Calculated properties

Task: estimate the DFT (LDA) result for orthorhombic C1 Hf4 N3 (Cmmm, orthorhombic) (remark: doubtful: it includes the strain energy of another functional's geometry).
Answer: E_form -1.99 eV per atom

Q: What does DFT (r2SCAN) give for rhombohedral Pb5 S1 Se2 Te2 (R3m, rhombohedral) (remark: doubtful)?
A: The orientationally averaged electronic relative permittivity ε_r,∞ is 18.51 and the n_∞ (orientational average) is 4.302.

Q: What does hybrid DFT (HSE06) give for tetragonal Al1 Mg1 Zr8 (P4/m, tetragonal)?
A: The average volume per atom is 22.3 A^3/atom.

Q: What does rVV10 give for trigonal Ag2 Cl6 Hf1 (P-31m, trigonal)?
A: The CBM effective mass is 0.68 m₀.

Q: What does DFT (r2SCAN) give for tetragonal C1 O1 Zr2 (P4/mmm, tetragonal)?
A: The E_form is -1.90 eV per atom.

Task: estimate the DFT (PBEsol) result for cubic aluminum niobate (F-43m, cubic).
Answer: CBM effective mass 2.28 m₀

Q: What does WC give for monoclinic Ag1 Mo3 (P2/m, monoclinic)?
A: The average volume per atom is 15.8 A^3/atom.

Task: estimate the DFT (PBEsol) result for Ni5InP (P4/mmm).
Answer: average volume per atom 12.0 A^3/atom

Task: estimate the DFT (PBEsol) result for trigonal Al2 Ga1 In1 O6 (P-3m1, trigonal) (cell parameters taken from ScInAl2O6).
Answer: calculated minimum vertical band gap 2.448 eV

Task: estimate the DFT (PBEsol) result for ZnBiS2Cl (C2/m).
Answer: lowest optical-branch frequency at the BZ center (negative for an imaginary mode) -29.71 cm-1, orientationally averaged electronic relative permittivity ε_r,∞ 9.310 and n_∞ (orientational average) 3.051

Task: estimate the PBEsol+DMFT result for tetragonal Co4 Pd1 Pt3 (I4/mmm, tetragonal).
Answer: max. long-lived d moment (PM state) 1.547 μ_B, largest equal-time local magnetic moment of any d shell 1.893 μ_B and QP mass enhancement 3.996

Task: estimate the DFT (r2SCAN) result for MgGeZn2S2O2 (Pmm2).
Answer: average volume per atom 18.5 A^3/atom

When PtAl (P213) is measured, the density is 12.8 g/cm³ (X-ray).
Task: estimate the DFT (r2SCAN) result for PtAl (C2/m).
Answer: D_calc 12.62 g/cc, mean nearest-neighbour (NN) spacing 2.565 angstrom, unit-cell parameter a 8.998 angstrom, lattice constant b 3.185 angstrom, cell parameter along the c axis 4.245 angstrom and angle between the a and c axes of the conventional cell 106.1 degrees

Task: estimate the PET-OMat-S (machine-learned potential) result for hexagonal In3 Ni2 Sr1 (P6/mmm, hexagonal) (remark: without LO-TO splitting).
Answer: highest-frequency Γ mode without LO–TO splitting 212 cm-1

Task: estimate the PBEsol+DMFT result for tetragonal Ba2 Co1 Cu2 O2 Se2 (I4/mmm, tetragonal).
Answer: max. long-lived d moment (PM state) 2.703 μ_B and largest equal-time local magnetic moment of any d shell 2.756 μ_B

Task: estimate the hybrid DFT (HSE06) result for monoclinic Pb1 Si1 Ti10 (C2/m, monoclinic).
Answer: DOS near E_F (about ±0.4 eV) 0.699 states/eV per atom

Task: estimate the DFT (LDA) result for monoclinic At2 Ba1 Cd1 H2 O2 (Cm, monoclinic).
Answer: E_form -1.50 eV per atom

Task: estimate the HSE12 result for tetragonal Al2 Cu1 Ti3 (P4/mmm, tetragonal) (remark: without LO-TO splitting).
Answer: highest-frequency Γ mode without LO–TO splitting 313 cm-1

Task: estimate the B3LYP result for tetragonal Ag1 Cu1 In2 Te4 (I-42m, tetragonal) (biaxially strained by +1% in the (001) plane).
Answer: calculated minimum vertical band gap 0.878 eV

Task: estimate the DFT (r2SCAN) result for tetragonal Cu1 O4 Sr2 Zn1 (P4/mmm, tetragonal).
Answer: D_calc 4.823 g/cc, mean nearest-neighbour (NN) spacing 2.004 angstrom, unit-cell parameter a 3.776 angstrom, cell parameter along the c axis 8.889 angstrom and average of the 8 shortest interatomic distances from the Sr site 2.698 angstrom

Task: estimate the hybrid DFT (HSE06) result for rhombohedral H6 Pd1 Pt1 (R-3, rhombohedral) (biaxially strained by +1.6% in the (10-10) plane) (remark: without LO-TO splitting).
Answer: highest-frequency Γ mode without LO–TO splitting 2126 cm-1

Task: estimate the TM result for TaRu (Pmmn) (on the lattice of MoRu).
Answer: DOS near E_F (about ±0.2 eV) 1.176 states/eV per atom and mean Fermi velocity ⟨v_F⟩ 3.699 10⁵ m/s

Q: What does DFT (LDA) give for orthorhombic K1 Li1 O1 (Cmce, orthorhombic)?
A: The average volume per atom is 13.6 A^3/atom.

Q: What does DFT (r2SCAN) give for YTeF (P-6m2)?
A: The D_calc is 6.173 g/cc, the mean nearest-neighbour (NN) spacing is 2.651 angstrom, the unit-cell parameter a is 4.105 angstrom, the cell parameter along the c axis is 4.341 angstrom and the average of the 12 shortest interatomic distances from the Te site is 3.214 angstrom.